Task: estimate the DFT-PBE result for AsNaPtSr in Pnma.
Answer: magnetization M 0.0 μB/atom

Q: What does r2SCAN+U give for Ag2V2F15 in C2/m?
A: The heat of formation is -2.2 eV atom⁻¹.